compound, space group, case, method, remark, result
(112̄0) YGaSe₂ surface, "R3̄m, rhombohedral", slab thickness = 6.0 Å, r²SCAN, -, conduction band minimum below the vacuum level 3.56 eV
(0001) Ba₃RuN₃ surface, "P6₃/m, hexagonal", slab thickness = 8.2 Å, HSE, doubtful: it includes the strain energy of another functional's geometry, surface energy per unit area 0.50 J m⁻²
MnAl₆, "Cmcm, orthorhombic", "Cd_Mn center, 1 of 6 replaced", TPSS, -, DOS near EF (about ±0.4 eV) 0.352 states/eV per atom
(001) TaW₂Mo₈ surface, "C2/m, monoclinic", slab thickness = 5.9 Å, PET-MAD-S 1.6 (machine-learned potential), -, surface energy per unit area 3.48 J m⁻²